Simulation summary

Zr5BN4 in I4/m, neutral Zr vacancy (next to 1 B and 5 N), 30-atom cell
functional: DFT-r2SCAN
mean outward displacement of first-shell atoms from the defect site: 0.115 Å
greatest distance moved by any host atom: 0.149 Å

Hf12ZrAl3 in P4/mmm, neutral Zr-on-Al antisite (site 2 of 2), 32-atom cell
functional: DFT-r2SCAN
mean outward displacement of first-shell atoms from the defect site: 0.035 Å
greatest distance moved by any host atom: 0.082 Å

monoclinic Sn$_4$GeSi$_7$ in Cm, monoclinic, neutral Sn monovacancy (V$_{Sn}$) (site 4 of 4), calculated in a cell of 36 atoms
functional: DFT-r2SCAN
remark: doubtful: a label or description may not fit the structure that was computed
mean outward displacement of first-shell atoms from the defect site: -0.771 Å

rhombohedral Ca$_2$RhIn$_3$ in R-3m, rhombohedral, neutral Ca-on-Rh antisite (Ca$_{Rh}$), calculated in a cell of 24 atoms
functional: DFT-r2SCAN
mean outward displacement of first-shell atoms from the defect site: 0.137 Å
greatest distance moved by any host atom: 0.139 Å

tetragonal TiTaW$_2$ in P4mm, tetragonal, neutral W-on-Ti antisite (W$_{Ti}$), calculated in a cell of 32 atoms
functional: DFT-r2SCAN
mean outward displacement of first-shell atoms from the defect site: -0.007 Å
greatest distance moved by any host atom: 0.038 Å

hexagonal TaWV$_2$S$_8$ in P-6m2, hexagonal, neutral S-on-vanadium antisite (S$_{V}$), calculated in a cell of 36 atoms
functional: rVV10
mean outward displacement of first-shell atoms from the defect site: 0.140 Å
greatest distance moved by any host atom: 0.241 Å

trigonal LaAgCdP$_2$ in P3m1, trigonal, neutral P monovacancy (V$_{P}$) (next to 3 Ag, 1 Cd and 3 La), calculated in a cell of 45 atoms
functional: DFT-r2SCAN
mean outward displacement of first-shell atoms from the defect site: -0.015 Å
greatest distance moved by any host atom: 0.498 Å

tetragonal TiIr$_2$Ga in P4/mmm, tetragonal, neutral Ti-on-Ir antisite (Ti$_{Ir}$), calculated in a cell of 32 atoms
functional: DFT-r2SCAN
mean outward displacement of first-shell atoms from the defect site: 0.014 Å
greatest distance moved by any host atom: 0.069 Å

hexagonal MnAuCu$_6$ in P-6m2, hexagonal, neutral Cu monovacancy (V$_{Cu}$) (site 1 of 2), calculated in a cell of 24 atoms
functional: DFT-r2SCAN
remark: not the ground state
mean outward displacement of first-shell atoms from the defect site: -0.018 Å
greatest distance moved by any host atom: 0.146 Å

hexagonal BaCeN$_2$ in P6$_3$/mmc, hexagonal, neutral Ce-on-Ba antisite (Ce$_{Ba}$), calculated in a cell of 32 atoms
functional: DFT-PBEsol
mean outward displacement of first-shell atoms from the defect site: -0.340 Å
greatest distance moved by any host atom: 0.340 Å

tetragonal PtGaSi in P4/nmm, tetragonal, neutral Pt-on-Si antisite (Pt$_{Si}$), calculated in a cell of 24 atoms
functional: DFT-r2SCAN
mean outward displacement of first-shell atoms from the defect site: 0.143 Å
greatest distance moved by any host atom: 0.143 Å

tetragonal MgScPd$_6$ in P4/mmm, tetragonal, neutral Pd monovacancy (V$_{Pd}$) (next to 8 Pd and 4 Sc), calculated in a cell of 32 atoms
functional: DFT-r2SCAN
mean outward displacement of first-shell atoms from the defect site: -0.038 Å
greatest distance moved by any host atom: 0.039 Å

triclinic MgCd$_5$S$_2$Te$_4$ in P1, triclinic, neutral Mg-on-Cd antisite (Mg$_{Cd}$) (site 3 of 5), calculated in a cell of 24 atoms
functional: DFT-r2SCAN
mean outward displacement of first-shell atoms from the defect site: -0.054 Å
greatest distance moved by any host atom: 0.075 Å

Ti3GaCN in P-3m1, neutral Ti vacancy (next to 6 N), 48-atom cell
functional: DFT-r2SCAN
mean outward displacement of first-shell atoms from the defect site: 0.082 Å
greatest distance moved by any host atom: 0.089 Å

trigonal Mg$_3$CuAl$_3$Ge$_2$ in P31m, trigonal, neutral Ge-on-Mg antisite (Ge$_{Mg}$), calculated in a cell of 27 atoms
functional: DFT-r2SCAN
mean outward displacement of first-shell atoms from the defect site: -0.001 Å
greatest distance moved by any host atom: 0.037 Å

cubic Nb$_6$FeRh in Pm-3, cubic, neutral Fe-on-Rh antisite (Fe$_{Rh}$), calculated in a cell of 32 atoms
functional: DFT-r2SCAN
mean outward displacement of first-shell atoms from the defect site: -0.033 Å
greatest distance moved by any host atom: 0.034 Å

RuCu3Al8 in Pm-3m, neutral Al vacancy, 24-atom cell
functional: DFT-r2SCAN
mean outward displacement of first-shell atoms from the defect site: -0.020 Å
greatest distance moved by any host atom: 0.100 Å

Ca2Pt4AgGa3 in P-4m2, neutral Pt vacancy (site 3 of 3), 40-atom cell
functional: DFT-r2SCAN
mean outward displacement of first-shell atoms from the defect site: -0.165 Å
greatest distance moved by any host atom: 0.598 Å

trigonal ZrTaC$_2$ in P3m1, trigonal, neutral C monovacancy (V$_{C}$) (site 3 of 6), calculated in a cell of 36 atoms
functional: DFT-r2SCAN
mean outward displacement of first-shell atoms from the defect site: 0.120 Å
greatest distance moved by any host atom: 0.159 Å

double perovskite LiLa$_2$RuO$_6$, neutral La monovacancy (V$_{La}$), calculated in a cell of 40 atoms
functional: DFT-r2SCAN
remark: not the ground state
mean outward displacement of first-shell atoms from the defect site: 0.151 Å
greatest distance moved by any host atom: 0.204 Å

trigonal PtPbAsO$_6$ in P312, trigonal, neutral O monovacancy (V$_{O}$), calculated in a cell of 27 atoms
functional: DFT-PBEsol
mean outward displacement of first-shell atoms from the defect site: 0.141 Å
greatest distance moved by any host atom: 0.307 Å

MgTiPdIn in P4mm, neutral Ti-on-In antisite, 32-atom cell
functional: DFT-r2SCAN
mean outward displacement of first-shell atoms from the defect site: -0.052 Å
greatest distance moved by any host atom: 0.124 Å

orthorhombic In$_4$Al$_2$P$_3$As$_3$ in Pmm2, orthorhombic, neutral As monovacancy (V$_{As}$) (site 1 of 3), calculated in a cell of 24 atoms
functional: DFT-r2SCAN
mean outward displacement of first-shell atoms from the defect site: -0.169 Å
greatest distance moved by any host atom: 0.682 Å

rhombohedral WSiC$_2$ in R3m, rhombohedral, neutral C monovacancy (V$_{C}$) (4-fold site), calculated in a cell of 28 atoms
functional: DFT-r2SCAN
mean outward displacement of first-shell atoms from the defect site: 0.021 Å
greatest distance moved by any host atom: 0.567 Å